Calculated properties

[HSE06 (relaxed in HSE06)] self-trapped holes (a peroxide at charge +2) in amorphous In-Ga-Zn oxide (In:Ga:Zn = 1:1:2), on atoms within a few Å of an O site at the top of the valence band, originally bonded to Ga at 1.82 Å, Zn at 1.90 Å, Zn at 2.03 Å, Zn at 2.22 Å (remark: a learned potential made the glass; not checked against measurements, and a related check on crystals missed; one site in one model; includes a lasting rearrangement of the glass): effective correlation energy U = -0.17 eV
[DFT-HSE06] C (Fd-3m), Cu on C's site, charge -2, spin 1/2, about Cs symmetry, nucleus: C with 4 C at 1.49 to 1.56 Å, 2.6 Å from the atom with the most spin, mean of 3 alike: isotropic ¹³C hyperfine coupling a = -14.6 MHz, axial ¹³C hyperfine coupling b (A∥ = a + 2b) = 0.60 MHz, net spin on the atom (in its Voronoi cell) = -0.003 electrons, net s spin on the atom (in its PAW sphere) = -0.002 electrons, net p spin on the atom (in its PAW sphere) = -0.009 electrons
[HSE06-D3(BJ)//r²SCAN+rVV10] OH/NH-terminated β-Si3N4(0001) (6.0 OH/nm², 6.0 NH/nm²), etch step (*N)2SiF2 + HF(g) → (*N)SiF3 + *NH (HF breaking the Si-N back bond; once the site has reacted with 1 HF; the site also has a dative bond to *NH2), A_cell = 1.50 nm² (remark: one edge is a state of the slab's back; the surface is metastable, as it has a lower form): calculated gap of the thin slab with its surface states (before the step) = 5.03 eV, highest occupied level of the slab (before the step, relative to vacuum) = -7.04 eV, lowest unoccupied level of the slab (before the step, relative to vacuum) = -2.01 eV, calculated gap of the thin slab with its surface states (with the products adsorbed) = 5.00 eV
[optB88-vdW//rev-vdW-DF2] SiIN(C(CH3)(NCH3))(CH3)* → Me-amd* + SiI* on the Co/Si-terminated CoSi(100) surface, Me-amd: N,N'-dimethylacetamidinate (remark: not checked against measurements; an adsorbate has partly split; close to its periodic image, so may depend on the cell's size): reaction energy (each species adsorbed separately) = -0.51 eV
[RPBE-D3//r²SCAN+rVV10] HF adsorbed on the clean adatom–rest-atom reconstructed Ge(111)-(2×2) surface, non-dissociative adsorption, θ = 0.60 nm⁻² (remark: the same calculation in r2SCAN+rVV10 missed its lab check): adsorption energy (negative if bound) = -0.26 eV
[PBEsol on rescaled r²SCAN geometries (VASP)] cubic gallium antimonide (No. 216), V_Sb at the (110) APB, q = +1, with respect to the same defect in the bulk (remark: not checked against measurements): site energy (1.2 Å from the fault's middle, beside 3 Ga and 1 Sb) = -0.545 eV, site energy (3.2 Å from the fault's middle, beside 4 Ga) = -0.036 eV
[DD-PBE0 on HSE06 geometries] silicon, point defect Ca_i, charge +1, spin 1/2, about C3v symmetry, nucleus: Si with 4 Si at 2.36 Å, 7.07 Å from the atom with the most spin, mean of 3 alike (remark: probably depends on the cell's size; the isotropic part lacks core polarization): isotropic ²⁹Si hyperfine coupling a = -15.6 MHz, axial ²⁹Si hyperfine coupling b (A∥ = a + 2b) = -0.12 MHz
[PBEsol ΔSCF on HSE06 geometries] 4H-SiC/SiO2 heterostructure formed on the polar faces (model no. 2), Si atom (bonded to 1 F at 1.59 Å and 3 C at 1.86 to 1.87 Å; bonded to the added F; 0.8 Å into the 4H-SiC from the interface at the Si face (0001) of 4H-SiC) at a Si dangling bond (backed by three C) with added F (charge 0; 0.1 Å into the 4H-SiC from the interface at the Si face (0001) of 4H-SiC) in a stack (remark: atoms' shifts narrowly missed their lab check; one small model of the interface; the frozen core made Si's shifts 12% too large in test molecules): core-level Si 2p binding-energy shift (relative to the same atom without the defect) = 0.88 eV, initial-state part of the Si 2p shift (relative to the same atom without the defect) = 0.72 eV, final-state (screening) part of the Si 2p shift (relative to the same atom without the defect) = 0.16 eV
[r²SCAN ΔSCF on r²SCAN+rVV10 geometries] bare (010) surface of NiSi (space group Pnma, b < a and b < c), O atom (in CO; bonded to C) of reacted Ni(CO)4 (split into C3NiO3 (on Ni and Si) and CO (on Ni)), θ = 0.89 nm⁻² (remark: its lab check passed, but had no case like this; the thin slab distorts; the surface is metastable, as it has a lower form; other products may be lower): core-level O 1s binding energy (from the Fermi level, calibrated to one measured line) = 532.78 eV
[B2GP-PLYP-D3(BJ)//ωB97X-D3(BJ)] gas-phase dissociation MoF5(NHtBu) → MoF5 + NHtBu (remark: not checked against measurements): bond dissociation energy at 0 K = 2.48 eV
[DFT-r2SCAN] amorphous GaZnO_x (Ga/Zn = 1/5), O atom (bonded to 4 Zn; 3.45 Å from the defect) at an O vacancy (charge +2; the missing O was bonded to 4 Zn; nearest metals Zn at 2.3 Å, Zn at 2.7 Å, Zn at 2.8 Å, Zn at 3.4 Å and Zn at 3.7 Å) (remark: not checked against measurements; a learned potential made the glass; without the cell's charged background, about 0.2 eV higher per unit of positive charge; with the core hole its sign may differ): initial-state O 1s binding-energy shift (relative to its element's mean in the defect-free film) = -0.11 eV, initial-state O 1s binding-energy shift (relative to the same atom without the defect) = 0.24 eV
[rev-vdW-DF2//r²SCAN+rVV10] non-crystalline TiO2 with 4.1 surface OH groups per square nanometer, reaction C4H9S* → C4H8 + S* + H* at a full inhibitor layer of butanethiol (bound by BuSH + OH* → C4H9S* + H2O; 2.7 per nm²), in-plane cell area 1.46 nm² (remark: r2SCAN+rVV10 missed its lab check on layers' densities and losses; one patch of a glass that a learned potential made): activation barrier = 1.99 eV